Simulation summary

HSE06 run on SbXe2F9 (Cc) finished: computed band gap = 3.94 eV
r2SCAN run on YPd4Al3 (R-3m) finished: computed band gap = 0.00 eV
HSE06 run on Cr3TeI6Cl (P3m1) finished: computed band gap = 1.63 eV
r2SCAN run on SrRuIrB2 (I-4m2, No. 119) finished: computed band gap = 0.00 eV
HSE06 run on NaBa3SbO6 (R-3c, No. 167) finished: computed band gap = 4.69 eV
r2SCAN run on NbCo4Al5 (P4/mmm, No. 123) finished: computed band gap = 0.00 eV
r2SCAN run on LiAgCaCl4 (Imma) finished: computed band gap = 3.88 eV
r2SCAN+rVV10 run on C12H9N5PtS2 (P-1, No. 2) finished: computed band gap = 2.61 eV
r2SCAN+U run on BaLaFeO4 (Pnma) finished: computed band gap = 2.48 eV
HSE06 run on CaYAuSn (F-43m, No. 216) finished: computed band gap = 0.00 eV
HSE06 run on Y2Ni4RuGe3 (P-4m2, No. 115) finished: computed band gap = 0.00 eV
HSE06 run on Ca2NiRhO6 (P21/c) finished: computed band gap = 1.08 eV
HSE06 run on CsPdCl3 (Pm-3m, No. 221) finished: computed band gap = 1.39 eV
r2SCAN run on Na3Cr3TiS8 (R-3m, No. 166) finished: computed band gap = 1.11 eV
r2SCAN+rVV10 run on Sr8As5S (I-4) finished: computed band gap = 0.00 eV
HSE06 run on PI3 (P63) finished: computed band gap = 2.74 eV